Simulation summary

| formula | method | remark | result |
|---|---|---|---|
| Fm-3m PbSe(110) on R-3 MgPSe3(0001) | r2SCAN+rVV10 with HSE06 band edges | this method missed its lab check | conduction-band edge of PbSe above that of MgPSe3 -0.83 eV |
| R-3m GeSb2Te4(0001) on I4/mmm Bi2O2Se(103) | r2SCAN+rVV10 with HSE06 band edges | this method missed its lab check | conduction-band edge of GeSb2Te4 above that of Bi2O2Se 0.05 eV |
| Pbca ZnSb(010) on C2/m BiS2(10-1) | r2SCAN+rVV10 with HSE06 band edges | this method missed its lab check | conduction-band edge of ZnSb above that of BiS2 0.01 eV |
| Pnma MoO3(100) on Fm-3m PoO2(110) | r2SCAN+rVV10 with HSE06 band edges | this method missed its lab check | conduction-band edge of MoO3 above that of PoO2 -1.07 eV |